DFT results

Within rev-vdW-DF2, the elementary step CH3OH* → CH3* + OH* over Ir(111) in the presence of 2.9 preadsorbed PF3 species per nm² (1.03 nm² cell) is found to have a carbon-oxygen distance in the activated complex (bond being broken) of 2.08 angstrom, a magnitude of the imaginary vibrational wavenumber at the saddle point, slab kept rigid of 547 cm⁻¹, a transition-state net Bader charge of the adsorbate of -0.12 e and a ΔZPE‡ (forward) of -0.15 eV.